Relaxed structures from a DFT study of Se on P's site at the P core of the 30° Shockley partial in InP (F-43m)

They can include metastable forms and reference structures, such as a clean host or a free molecule. Learned potentials proposed many of the starting structures, and made any amorphous part.

The defect in the dipole's cell (In288P287Se, charge +1), relaxed in r2SCAN:
576
Lattice="22.3452 -20.4671 0.9988 21.172 20.4671 -0.9253 0 0 16.707" pbc="T T T"
P 13.005 9.793 -0.406
In 27.546 7.208 -0.256
P 27.503 9.768 -0.256
In 15.434 10.635 -0.275
In 29.896 10.617 -0.34
P 17.895 6.393 -0.228
P 25.139 6.37 -0.196
In 20.316 7.229 -0.192
P 20.283 9.784 -0.207
In 22.695 10.627 -0.202
P 15.466 13.195 -0.248
P 22.696 13.184 -0.161
In 17.888 14.044 -0.171
In 25.098 14.033 -0.197
In 25.218 3.814 -0.136
P 17.963 16.601 -0.076
P 25.122 16.59 -0.111
In 20.383 17.471 -0.053
In 22.943 0.413 0.022
In 15.883 0.463 0.032
P 13.526 -0.443 0.14
In 27.999 -2.98 0.234
In 13.717 -2.965 0.278
P 30.53 -7.227 0.391
P 32.976 -3.74 0.368
In 11.166 -6.738 0.485
In 32.949 -6.318 0.483
Se 11.236 -4.057 0.505
P 8.711 -7.293 0.621
In 6.325 -2.993 0.742
In 35.416 -2.925 0.85
P 6.396 -0.436 0.877
In 4.054 0.475 0.998
P 42.965 -0.439 1.104
In 40.568 0.425 1.17
P 4.408 3.006 1.248
P 35.621 -0.394 1.282
In 6.857 3.84 1.305
P 6.922 6.393 1.42
In 35.927 3.883 1.52
P 9.982 -0.63 1.633
P 35.97 6.437 1.56
In 9.359 7.212 1.617
P 11.894 2.925 1.718
P 33.522 3.127 1.69
In 31.145 7.278 1.703
P 31.129 9.83 1.732
In 11.795 10.678 1.664
In 14.307 3.834 1.846
P 14.244 6.387 1.763
P 28.761 6.383 1.827
P 16.653 9.789 1.824
In 26.305 10.619 1.842
In 28.826 3.821 1.888
P 21.523 6.376 1.903
In 16.671 7.233 1.851
In 23.935 7.219 1.893
P 23.899 9.777 1.883
In 19.073 10.634 1.881
P 19.09 13.192 1.921
P 26.297 13.178 1.877
In 21.502 14.045 1.937
P 31.264 -0.453 1.978
P 19.184 2.977 1.953
P 26.426 2.968 1.956
In 21.599 3.822 1.967
P 21.562 16.602 2.031
In 23.968 17.471 2.005
P 24.175 -0.442 2.107
In 19.354 0.429 2.132
In 26.577 0.413 2.07
P 16.948 -0.426 2.184
In 12.254 0.425 2.159
P 19.532 -17.482 2.3
In 21.936 -16.619 2.252
P 22.007 -14.061 2.337
In 24.422 -13.21 2.342
In 22.001 -6.393 2.338
P 21.929 -3.838 2.261
In 17.121 -2.977 2.302
In 24.345 -2.993 2.268
In 33.509 0.659 2.333
In 17.202 -13.198 2.399
P 24.446 -10.651 2.371
P 17.205 -10.641 2.428
In 19.614 -9.797 2.375
In 26.867 -9.805 2.416
P 19.587 -7.239 2.358
P 26.857 -7.247 2.384
In 14.768 -6.417 2.441
P 14.713 -3.853 2.418
P 29.233 -3.838 2.355
In 31.653 -2.95 2.393
In 29.279 -6.394 2.459
P 31.728 -10.682 2.561
In 12.378 -9.84 2.574
P 12.366 -7.272 2.624
P 34.163 -7.216 2.599
In 9.881 -3.022 2.599
In 7.522 -6.453 2.735
In 36.597 -6.396 2.828
P 7.523 -3.896 2.782
In 7.804 0.446 2.817
P 36.658 -3.838 2.92
In 39.104 -3.007 3.019
P 2.976 -0.438 3.106
P 39.372 -0.458 3.24
In 0.584 0.437 3.165
In 36.98 0.374 3.351
P 8.137 2.936 3.377
P 37.1 2.959 3.572
In 10.595 3.733 3.748
P 10.585 6.313 3.728
In 34.774 7.261 3.666
In 32.379 3.983 3.806
P 32.344 6.514 3.796
In 13.002 7.22 3.834
P 13.006 9.79 3.772
In 29.92 10.643 3.835
In 27.553 7.229 3.917
P 27.52 9.788 3.92
In 15.431 10.641 3.902
P 15.454 13.202 3.929
P 15.528 2.975 3.97
P 30.035 2.966 3.963
In 17.958 3.822 4.027
In 25.218 3.819 4.037
P 17.887 6.377 3.951
P 25.149 6.377 3.978
In 20.308 7.223 3.986
P 20.284 9.78 3.97
In 22.697 10.63 3.976
P 22.71 13.191 4.014
In 17.878 14.044 4.011
In 25.116 14.047 3.983
In 30.123 0.385 4.106
P 22.814 2.969 4.063
P 17.942 16.6 4.115
P 25.177 16.61 4.066
In 20.36 17.466 4.129
P 27.731 -0.452 4.196
P 20.582 -0.437 4.206
In 15.671 0.435 4.238
In 22.979 0.419 4.187
P 23.132 -17.473 4.339
In 25.55 -16.609 4.343
In 20.727 -2.988 4.344
In 18.318 -16.63 4.397
P 25.63 -14.054 4.435
In 20.798 -13.21 4.431
P 23.209 -7.244 4.435
In 18.383 -6.397 4.448
P 18.321 -3.842 4.382
P 25.564 -3.847 4.376
In 27.985 -2.994 4.418
P 13.225 -0.426 4.376
P 18.39 -14.066 4.475
In 28.053 -13.205 4.501
P 20.814 -10.65 4.463
P 28.092 -10.645 4.516
In 16.006 -9.804 4.527
In 23.229 -9.801 4.456
P 15.976 -7.248 4.519
In 25.63 -6.402 4.461
P 32.99 -3.728 4.542
In 13.484 -2.969 4.483
P 13.605 -10.659 4.628
In 30.519 -9.793 4.629
P 30.534 -7.221 4.567
In 11.101 -6.375 4.682
In 32.953 -6.31 4.658
P 11.07 -3.776 4.707
P 8.726 -7.266 4.806
In 6.41 -2.996 4.927
In 35.457 -2.968 5.021
P 6.736 -0.441 5.006
In 4.286 0.432 5.143
In 33.595 0.652 5.131
P 42.884 -0.442 5.295
In 40.492 0.429 5.374
P 4.446 2.984 5.414
P 35.842 -0.47 5.485
In 6.881 3.823 5.466
P 6.934 6.382 5.583
In 35.953 3.892 5.678
P 35.979 6.443 5.742
In 9.364 7.212 5.786
In 11.795 10.679 5.839
P 11.842 2.892 5.926
P 33.566 3.104 5.862
P 14.23 6.364 5.945
In 31.138 7.29 5.902
P 31.126 9.837 5.915
In 14.276 3.803 6.033
In 28.814 3.827 6.03
P 28.755 6.388 6
In 16.659 7.221 6.026
P 16.648 9.78 5.997
In 26.305 10.615 6.017
P 19.191 2.976 6.126
P 26.417 2.968 6.13
In 21.605 3.821 6.143
P 21.525 6.375 6.078
In 23.937 7.218 6.066
P 23.899 9.774 6.059
In 19.07 10.628 6.056
P 19.092 13.186 6.092
P 26.293 13.171 6.061
In 21.504 14.044 6.108
P 31.47 -0.381 6.18
P 21.57 16.602 6.197
In 23.974 17.479 6.166
P 16.971 -0.434 6.281
P 24.148 -0.447 6.3
In 19.368 0.428 6.267
In 26.539 0.414 6.271
In 21.922 -16.615 6.431
P 21.926 -3.84 6.447
P 19.514 -17.48 6.477
P 22.002 -14.057 6.514
In 24.415 -13.198 6.52
P 24.447 -10.642 6.547
P 19.582 -7.238 6.542
In 21.996 -6.395 6.52
P 14.711 -3.857 6.532
P 29.26 -3.815 6.528
In 17.106 -2.985 6.455
In 24.34 -2.996 6.45
In 17.208 -13.192 6.576
P 17.205 -10.635 6.612
In 19.614 -9.794 6.557
In 26.87 -9.796 6.596
P 26.867 -7.236 6.56
In 14.759 -6.413 6.605
In 29.292 -6.377 6.635
In 31.682 -2.906 6.569
In 12.101 0.414 6.572
P 31.729 -10.683 6.734
In 12.372 -9.832 6.706
P 12.36 -7.278 6.701
P 34.161 -7.216 6.776
In 7.516 -6.455 6.915
In 9.917 -3.097 6.935
In 36.594 -6.399 7.018
P 7.524 -3.906 7.004
P 36.646 -3.843 7.128
In 39.084 -2.992 7.209
P 3.005 -0.427 7.195
In 7.678 0.454 7.239
In 0.607 0.438 7.282
P 39.313 -0.441 7.464
In 36.92 0.453 7.607
P 8.091 2.969 7.581
P 9.931 -0.624 7.746
P 37.101 3.009 7.762
In 34.761 7.276 7.841
In 10.559 3.754 7.941
P 10.576 6.329 7.907
P 13.006 9.794 7.947
In 32.365 3.898 7.953
P 32.353 6.455 7.962
In 12.997 7.224 8.01
In 29.903 10.635 8.014
P 15.557 2.98 8.142
P 29.998 2.999 8.128
P 17.895 6.39 8.126
In 27.547 7.212 8.097
P 20.283 9.783 8.147
P 27.51 9.771 8.097
In 15.434 10.635 8.079
P 15.466 13.195 8.105
In 30.178 0.451 8.21
P 22.811 2.966 8.243
In 17.972 3.841 8.197
In 25.219 3.815 8.217
P 25.141 6.371 8.157
In 20.314 7.228 8.161
In 22.695 10.627 8.151
P 22.695 13.184 8.193
In 17.889 14.044 8.183
In 25.098 14.033 8.158
P 25.129 16.589 8.244
P 27.784 -0.436 8.342
P 17.964 16.601 8.279
In 20.384 17.471 8.302
P 20.536 -0.433 8.391
In 15.863 0.449 8.385
In 22.943 0.413 8.375
P 23.139 -17.474 8.503
In 25.559 -16.612 8.502
In 20.706 -2.984 8.521
P 13.525 -0.476 8.492
In 18.331 -16.62 8.584
P 25.633 -14.056 8.6
In 20.801 -13.206 8.611
P 20.82 -10.647 8.64
In 23.234 -9.798 8.635
P 23.216 -7.241 8.611
In 18.366 -6.391 8.627
In 25.636 -6.395 8.636
P 18.296 -3.833 8.556
P 25.578 -3.839 8.55
In 13.549 -3.029 8.643
In 27.999 -2.98 8.587
P 18.394 -14.058 8.654
In 28.06 -13.218 8.668
P 28.093 -10.655 8.69
In 15.986 -9.797 8.704
P 15.955 -7.238 8.699
P 30.53 -7.226 8.744
P 32.976 -3.739 8.721
P 13.575 -10.63 8.801
In 30.518 -9.798 8.804
In 11.172 -6.572 8.839
In 32.949 -6.318 8.836
P 11.23 -4.054 8.853
P 8.735 -7.287 8.976
In 6.34 -3.003 9.1
In 35.416 -2.926 9.203
P 6.393 -0.441 9.233
In 4.057 0.473 9.353
P 42.965 -0.439 9.458
In 40.568 0.425 9.524
P 35.621 -0.394 9.635
P 4.408 3.005 9.602
In 6.857 3.839 9.66
P 6.923 6.393 9.775
In 35.927 3.883 9.873
P 35.97 6.437 9.912
P 9.977 -0.633 9.989
P 33.522 3.127 10.043
In 9.359 7.212 9.97
In 11.795 10.678 10.017
P 11.894 2.928 10.07
P 14.245 6.388 10.116
In 31.144 7.278 10.055
P 31.129 9.828 10.083
In 14.305 3.834 10.195
In 28.826 3.821 10.241
P 28.761 6.383 10.18
In 16.671 7.233 10.204
In 23.935 7.22 10.246
P 16.653 9.789 10.177
P 23.901 9.777 10.236
In 19.073 10.634 10.234
In 26.307 10.621 10.191
P 26.301 13.179 10.23
P 31.264 -0.453 10.331
P 19.184 2.977 10.305
P 26.426 2.967 10.309
In 21.599 3.822 10.32
P 21.523 6.376 10.256
P 19.09 13.192 10.274
In 21.502 14.045 10.29
In 26.577 0.413 10.423
P 21.565 16.602 10.386
In 23.973 17.47 10.357
P 16.949 -0.425 10.534
P 24.175 -0.443 10.461
In 12.245 0.421 10.489
In 19.352 0.43 10.484
In 21.937 -16.619 10.606
P 21.931 -3.838 10.612
In 17.108 -2.977 10.647
In 24.346 -2.993 10.621
P 19.532 -17.482 10.653
P 22.007 -14.061 10.69
In 24.422 -13.21 10.695
P 24.446 -10.652 10.725
In 19.613 -9.796 10.729
P 19.585 -7.239 10.709
P 26.857 -7.248 10.737
In 21.998 -6.393 10.691
P 29.233 -3.838 10.709
In 31.653 -2.951 10.746
In 33.509 0.659 10.686
In 17.201 -13.196 10.752
P 17.203 -10.639 10.779
In 26.867 -9.806 10.77
In 14.754 -6.407 10.799
In 29.279 -6.394 10.813
P 14.712 -3.848 10.754
In 9.954 -3.098 10.825
P 31.728 -10.682 10.914
In 12.372 -9.827 10.919
P 12.358 -7.272 10.962
P 34.163 -7.216 10.953
In 7.523 -6.44 11.066
P 7.558 -3.887 11.136
In 36.597 -6.396 11.181
In 7.824 0.437 11.16
P 36.658 -3.837 11.274
In 39.103 -3.006 11.373
P 2.977 -0.439 11.46
In 0.585 0.437 11.519
P 39.372 -0.458 11.593
In 36.98 0.374 11.705
P 8.135 2.933 11.732
P 37.1 2.959 11.926
In 34.774 7.26 12.018
In 10.59 3.734 12.094
P 10.585 6.314 12.081
P 32.344 6.513 12.149
P 13.006 9.791 12.125
In 32.379 3.982 12.159
In 13.002 7.22 12.186
In 29.921 10.642 12.182
P 15.528 2.976 12.321
P 30.035 2.966 12.316
P 17.888 6.377 12.304
P 25.149 6.377 12.331
In 20.308 7.224 12.339
In 27.554 7.229 12.269
P 20.284 9.781 12.323
P 27.52 9.788 12.271
In 15.431 10.641 12.255
In 22.697 10.631 12.327
P 15.454 13.203 12.283
In 25.117 14.047 12.331
P 22.814 2.97 12.416
In 17.958 3.823 12.378
In 25.218 3.819 12.39
P 22.711 13.191 12.368
In 17.878 14.044 12.365
P 25.186 16.61 12.42
P 27.732 -0.453 12.55
In 22.979 0.419 12.54
In 30.123 0.385 12.459
P 17.942 16.601 12.468
In 20.36 17.466 12.482
P 20.583 -0.437 12.558
In 15.673 0.436 12.584
P 23.133 -17.474 12.692
In 25.551 -16.61 12.697
P 18.325 -3.843 12.724
P 25.564 -3.847 12.73
In 20.729 -2.988 12.696
P 13.228 -0.427 12.714
In 18.318 -16.63 12.75
P 18.39 -14.066 12.827
P 25.63 -14.054 12.789
In 20.798 -13.21 12.784
P 20.814 -10.65 12.815
In 23.229 -9.801 12.809
P 23.209 -7.244 12.787
In 18.384 -6.398 12.801
In 25.63 -6.402 12.814
In 13.486 -2.97 12.81
In 27.985 -2.995 12.772
In 28.053 -13.206 12.854
P 28.092 -10.645 12.87
In 16.006 -9.806 12.879
P 15.977 -7.25 12.869
P 30.534 -7.221 12.92
P 32.99 -3.728 12.896
P 13.605 -10.659 12.972
In 30.519 -9.793 12.982
In 11.102 -6.375 13.014
In 32.953 -6.31 13.012
P 11.072 -3.776 13.034
P 8.727 -7.266 13.143
In 6.42 -3 13.26
In 35.456 -2.968 13.374
P 6.743 -0.443 13.355
In 4.292 0.43 13.494
In 33.595 0.652 13.485
P 42.884 -0.442 13.648
In 40.492 0.429 13.727
P 35.842 -0.47 13.838
P 4.448 2.983 13.768
In 6.882 3.823 13.816
P 6.934 6.382 13.938
In 35.953 3.892 14.032
P 35.979 6.443 14.095
In 9.364 7.212 14.138
P 33.566 3.104 14.216
In 11.795 10.679 14.192
P 11.842 2.897 14.278
P 14.23 6.366 14.298
In 31.138 7.289 14.255
P 31.126 9.838 14.266
In 14.279 3.805 14.383
In 28.814 3.826 14.383
P 21.526 6.376 14.431
P 28.755 6.388 14.353
In 16.659 7.222 14.379
In 23.937 7.218 14.419
P 16.648 9.781 14.35
P 23.899 9.775 14.412
In 19.07 10.628 14.409
In 26.305 10.614 14.367
P 19.093 13.186 14.446
P 26.293 13.172 14.413
P 31.47 -0.382 14.534
P 19.191 2.977 14.479
P 26.417 2.968 14.483
In 21.605 3.822 14.496
In 21.505 14.044 14.461
P 21.57 16.602 14.549
In 23.973 17.48 14.514
P 16.971 -0.434 14.632
In 19.37 0.429 14.619
In 26.54 0.414 14.624
P 24.148 -0.447 14.653
P 19.514 -17.48 14.83
In 21.922 -16.615 14.785
P 21.926 -3.84 14.8
In 17.126 -2.984 14.798
In 24.341 -2.996 14.804
P 22.001 -14.057 14.867
In 17.209 -13.194 14.928
In 24.414 -13.199 14.873
P 24.447 -10.642 14.901
In 19.616 -9.796 14.91
In 26.87 -9.796 14.949
P 19.585 -7.239 14.893
P 26.867 -7.236 14.914
In 21.999 -6.395 14.872
P 14.724 -3.868 14.858
P 29.26 -3.815 14.882
In 31.683 -2.906 14.922
In 12.117 0.421 14.899
P 17.206 -10.638 14.964
P 12.366 -7.281 15.039
In 14.775 -6.428 14.962
In 29.292 -6.377 14.989
P 31.729 -10.683 15.088
In 12.378 -9.846 15.051
P 34.161 -7.216 15.129
In 7.518 -6.467 15.244
In 9.861 -3.028 15.169
In 36.594 -6.399 15.371
P 7.517 -3.915 15.363
P 36.646 -3.843 15.482
P 3.007 -0.427 15.547
In 39.083 -2.992 15.562
In 0.608 0.438 15.634
In 7.674 0.458 15.585
P 39.312 -0.441 15.817
P 8.094 2.969 15.934
In 36.919 0.453 15.96
P 9.942 -0.618 16.099
P 37.101 3.009 16.116
In 34.762 7.273 16.195
In 10.561 3.754 16.295
In 32.365 3.898 16.307
P 10.576 6.328 16.261
P 32.352 6.456 16.315
In 12.998 7.224 16.364
P 15.559 2.988 16.495
P 29.998 3 16.482
In 30.178 0.451 16.563
P 22.811 2.966 16.597
In 17.977 3.845 16.55
P 20.535 -0.433 16.745
P 27.784 -0.435 16.696
P 23.14 -17.474 16.857
In 18.331 -16.62 16.937
In 25.559 -16.612 16.854
P 18.296 -3.834 16.91
P 25.578 -3.838 16.904
In 20.709 -2.983 16.875
P 18.394 -14.059 17.008
P 25.633 -14.056 16.953
In 20.801 -13.207 16.964
In 28.06 -13.218 17.02
P 28.093 -10.655 17.044
P 20.821 -10.648 16.993
In 23.235 -9.798 16.989
P 23.217 -7.241 16.964
In 18.377 -6.391 16.98
In 25.637 -6.394 16.99
In 15.991 -9.808 17.058
P 15.966 -7.246 17.053
P 13.576 -10.63 17.154
In 30.518 -9.799 17.157
